r2SCAN+D3(BJ) predicts that bromine at the selenium position (site 1 of 2) in alpha-gold monoselenide (substitution level 1/12) has a lattice parameter a of 12.45 angstrom, a unit-cell edge length b of 3.718 angstrom, a unit-cell parameter c of 8.434 angstrom, an average distance from the impurity site to the 3 nearest atoms of 2.593 angstrom and a volumetric strain based on volume per atom of 1.417 %. GGA-PBEsol predicts that the (110) face of ordered Hf$_{0.5}$Zr$_{0.5}$N (space group P4/mmm) (film thickness 4.6 Å) has a mean density of states in a window of roughly ±0.2 eV centred on E$_F$ of 0.620 states/eV per atom. GGA-PBE gives the (111) face of K2PtCl6-type Rb$_2$WCl$_6$ (film thickness 17.0 Å) a mean density of states in a window of roughly ±0.2 eV centred on E$_F$ of 1.216 states/eV per atom. PW91 gives the (001) face of C49 hafnium disilicide (space group Cmcm) (film thickness 9.1 Å) a mean density of states in a window of roughly ±0.2 eV centred on E$_F$ of 0.354 states/eV per atom.